{"compound": "C6MoNbTa4", "space_group": "Cm, monoclinic", "method": "r²SCAN", "average nearest-neighbor distance around Mo (CN = 6) [Å]": 2.241, "average nearest-neighbor distance around Nb (CN = 6) [Å]": 2.241}